DFT results

r2SCAN meta-GGA predicts that the (211) surface of L12 PtAu3 [Pm-3m] has a work function of 5.3 eV.
r2SCAN meta-GGA gives the (312) face of TiSb2 [I4/mcm] a work function of 4.5 eV.
r2SCAN meta-GGA predicts that the (30-31) face of Pd5Na [P6/mmm] has a work function of 4.4 eV.
r2SCAN meta-GGA gives the (0001) surface of Hf8In4N5 [R-3m] a work function of 4.0 eV.
r2SCAN meta-GGA gives the (211) face of Co2Mg3 [P4132] a work function of 3.5 eV.
DFT (PBEsol) gives the (111) face of B2 IrHf [Pm-3m] a work function of 3.5 eV.
r2SCAN meta-GGA predicts that the (103) face of SnLa3C [Pnma] has a work function of 2.9 eV.
r2SCAN meta-GGA predicts that the (11-26) face of NiFe3Zr2 [R-3m] has a work function of 3.7 eV.
r2SCAN meta-GGA gives the (0001) surface of Ti5Ta2Si2N10 [R-3m] a work function of 4.7 eV.
DFT (PBEsol) gives the (10-10) surface of Zr30BeIn4Bi18N [P31m] a work function of 4.1 eV.
r2SCAN meta-GGA predicts that the (100) face of Mo4VTa [Cmmm] has a work function of 4.6 eV.
r2SCAN meta-GGA predicts that the (01-12) face of Zr2PO2 [P-3m1] has a work function of 2.9 eV.
r2SCAN meta-GGA predicts that the (20-23) surface of TaN [P63/mmc] has a work function of 3.8 eV. Measurements on TaN (phase not stated) find a work function of 4.3 eV (film, approximate, gate metal).
r2SCAN meta-GGA predicts that the (10-12) face of GaCo3Sc2 [P-3m1] has a work function of 3.3 eV.
DFT-LDA gives the (301) surface of Nb2N3 [Pnma] a work function of 5.3 eV.
r²SCAN+rVV10 predicts that the (0001) face of Mo7N13 [P-3m1] has a work function of 7.1 eV.
RPBE gives the (001) surface of NiIn3 [I4/mmm] (no spin) a work function of 3.7 eV.
r2SCAN meta-GGA gives the (010) face of In9Rh4La11 [Cmmm] a work function of 2.3 eV.
DFT (PBEsol) predicts that the (001) face of Ni2AcAs2 [Pnma] (no spin) has a work function of 3.2 eV.
r2SCAN meta-GGA predicts that the (130) surface of Zr3FeN [Cmcm] has a work function of 3.8 eV.
r2SCAN meta-GGA gives the (201) face of SnNiSm [Pnma] (no spin) a work function of 3.4 eV.
r2SCAN meta-GGA predicts that the (332) face of C16 NiZr2 (no spin) has a work function of 3.8 eV.
r2SCAN meta-GGA predicts that the (010) face of TaZr2C2 [C2/c] has a work function of 2.6 eV.
r2SCAN meta-GGA predicts that the (001) face of MoNbGe2Sb2 [Pmma] has a work function of 5.0 eV.
r2SCAN meta-GGA predicts that the (11-20) face of Re3WZr2 [R-3] has a work function of 3.9 eV.
r2SCAN meta-GGA predicts that the (221) face of Rh3Fe [Pm-3m] has a work function of 4.6 eV.
r2SCAN meta-GGA gives the (10-17) surface of SnTe3 [R-3m] a work function of 4.5 eV.
r2SCAN meta-GGA gives the (131) face of Zr2HfC3 [C2/m] a work function of 4.1 eV.
r²SCAN+rVV10 predicts that the (0001) face of Nb2InS4 [R-3m] has a work function of 6.1 eV.
r2SCAN meta-GGA gives the (151) face of W2TaB3 [Cmcm] a work function of 4.3 eV.
r²SCAN+rVV10 predicts that the (001) face of Pt2Si [I4/mmm] has a work function of 5.1 eV. In experiments on Pt2Si (I4/mmm), the work function is 5.6 eV.
r2SCAN meta-GGA gives the (0001) face of Zn2Ta2N [P-3m1] a work function of 4.5 eV.